Calculated properties

PBEsol gives a neutral Cd vacancy (site 2 of 2) in Cd3MgS2Se2 (Cmm2) (32-atom cell, from the pure elements) (remark: doubtful) an E$_f$ of 3.8 eV.

PBEsol+D3(BJ) gives a neutral P vacancy (next to 3 Al and 1 Ga) in GaAl6BP8 (P-42m) (32-atom cell, from the pure elements) (remark: doubtful: it includes the strain energy of another functional's geometry) an E$_f$ of 3.8 eV.

PBEsol predicts that a neutral Y-on-Nb antisite (6-fold site) in YScNb2O8 (P2) (24-atom cell, from the pure elements) has an E$_f$ of 3.1 eV.

PBEsol predicts that a neutral Li interstitial in Li2SnWO6 (R3) (40-atom cell, from the pure elements) has an E$_f$ of -1.0 eV.

PBE predicts that V$_{\mathrm{Pb}}^{0}$ in Ge4 Pb1 Si2 Sn1 (I$\bar{4}$) (32-atom supercell, referenced to the pure elements) has an E$_f$ of 2.0 eV.

SevenNet-0 (machine-learned potential) gives V$_{\mathrm{Mn}}^{0}$ (next to 4 Mn and 4 Si) in Mn$_3$Si (trimanganese silicide) (Fm$\bar{3}$m) (Si-rich environment, 32 atoms per supercell) an E$_f$ of 0.8 eV.

LDA gives Te$_{\mathrm{Mo}}^{0}$ in Mo1 S2 Te2 W1 (P$\bar{6}$m2) (24-atom supercell, referenced to the pure elements) (remark: doubtful: it includes the strain energy of another functional's geometry) an E$_f$ of 3.6 eV.

PET-MAD-S 1.6 (machine-learned potential) gives V$_{\mathrm{Hf}}^{0}$ in HfTa$_4$C$_5$ (tetratantalum hafnium pentacarbide) (R$\bar{3}$m) (40-atom supercell, referenced to the pure elements) an E$_f$ of 6.2 eV.

PBEsol gives V$_{\mathrm{Te}}^{0}$ (site 1 of 6) in Cd1 Te6 Zn5 (P1) (24-atom supercell, referenced to the pure elements) an E$_f$ of 3.0 eV.

r2SCAN predicts that V$_{\mathrm{O}}^{0}$ (4-fold site) in monoclinic hafnium oxide (P2$_1$/c) (Hf-rich environment, 24 atoms per supercell) (remark: doubtful: it includes the strain energy of another functional's geometry) has an E$_f$ of 1.1 eV.

PBE gives Li$_{\mathrm{i}}^{0}$ in trigonal selenium (27-atom supercell, referenced to the pure elements) (remark: doubtful) an E$_f$ of -0.7 eV.

PBEsol gives C$_{\mathrm{i}}^{0}$ in N2 Ta1 V1 (P$\bar{6}$m2) (36-atom supercell, referenced to the pure elements) an E$_f$ of 5.5 eV.

rev-vdW-DF2 predicts that V$_{\mathrm{Hf}}^{0}$ in Hf1 Pt1 S4 (C2/m) (36-atom supercell, referenced to the pure elements) (remark: doubtful: it includes the strain energy of another functional's geometry) has an E$_f$ of 7.4 eV.

PET-OMat-S (machine-learned potential) gives V$_{\mathrm{Se}}^{0}$ in Pb4 S3 Se1 (R$\bar{3}$m) (32-atom supercell, referenced to the pure elements) an E$_f$ of 2.3 eV.

PBE predicts that Sn$_{\mathrm{i}}^{0}$ in Si3 Sn1 (C2) (Si-rich environment, 32 atoms per supercell) has an E$_f$ of 0.9 eV.

PBEsol gives V$_{\mathrm{Se}}^{0}$ in S1 Se1 Zn2 (P$\bar{4}$m2) ((001) biaxial strain ε = +2%, 32-atom cell, relative to the pure elements) an E$_f$ of 3.6 eV.

r2SCAN gives V$_{\mathrm{N}}^{0}$ in As2 In4 N1 P1 (P1) (32-atom supercell, referenced to the pure elements) an E$_f$ of 0.6 eV.

MACE-MPA-0 (machine-learned potential) gives V$_{\mathrm{C}}^{0}$ (next to 5 Ti and 1 W) in C4 Ti7 W1 (R3m) (24-atom supercell, referenced to the pure elements) an E$_f$ of 2.5 eV.

r2SCAN predicts that a neutral W vacancy in W2AlN (P63/mmc) (32-atom cell, from the pure elements) has an E$_f$ of 0.2 eV.

PBE predicts that Cd$_{\mathrm{Zn}}^{0}$ (site 1 of 2) in Cd1 Mg2 O5 Zn2 (R3m) (30-atom supercell, referenced to the pure elements) has an E$_f$ of 1.0 eV.

r2SCAN predicts that H$_{\mathrm{i}}^{0}$ in Mo2 W3 (I4/mmm) (W-rich environment, 25 atoms per supercell) has an E$_f$ of 0.7 eV.

PBEsol gives V$_{\mathrm{O}}^{0}$ (site 4 of 4) in Hf1 O8 Zr3 (P$\bar{4}$m2) (48-atom supercell, referenced to the pure elements) an E$_f$ of 6.0 eV.

MACE-MPA-0+D3(BJ) (machine-learned potential) gives a neutral Sn vacancy in rutile SnO2 (P42/mnm) (24-atom cell, O-rich) an E$_f$ of 6.5 eV.

PBEsol predicts that a neutral N vacancy (next to 1 Al and 3 Ga) in GaAlNAs (P3m1) (32-atom cell, from the pure elements) has an E$_f$ of 2.7 eV.

PBE gives Li$_{\mathrm{i}}^{0}$ in LiHS (lithium hydrosulfide) (Ama2) (48-atom supercell, referenced to the pure elements) (remark: doubtful: it includes the strain energy of another functional's geometry) an E$_f$ of 1.0 eV.

r2SCAN gives P$_{\mathrm{Fe}}^{0}$ in marcasite-type iron diphosphide (P-rich environment, 24 atoms per supercell) an E$_f$ of 2.5 eV.

rVV10 gives a neutral As vacancy in Ge2As2Te5 (P-3m1) (36-atom cell, from the pure elements) (remark: doubtful) an E$_f$ of 0.5 eV.

LDA predicts that As$_{\mathrm{Sb}}^{0}$ (site 3 of 5) in Al3 As1 Ga3 Sb5 (P1) (24-atom supercell, referenced to the pure elements) has an E$_f$ of -0.5 eV.

PET-OMAD-S (machine-learned potential) predicts that V$_{\mathrm{Al}}^{0}$ (next to 2 Ag, 2 Al, 3 Cu and 3 Ir) in Ag1 Al5 Cu2 Ir2 (Cm) (30-atom supercell, referenced to the pure elements) has an E$_f$ of 2.3 eV.

rev-vdW-DF2 gives V$_{\mathrm{Zr}}^{0}$ in ZrCl$_3$ (zirconium trichloride) (P6$_3$/mcm) (Cl-rich environment, 24 atoms per supercell) an E$_f$ of -6.5 eV.

r2SCAN gives P$_{\mathrm{Al}}^{0}$ (next to 2 As, 1 P and 1 Sb) in Al4 As2 P1 Sb1 (Pmm2) (32-atom supercell, referenced to the pure elements) an E$_f$ of 3.0 eV.

r2SCAN gives V$_{\mathrm{Ge}}^{0}$ in beta-germanium nitride (P6$_3$/m) (N-rich environment, 28 atoms per supercell) (remark: doubtful: it includes the strain energy of another functional's geometry) an E$_f$ of 9.0 eV.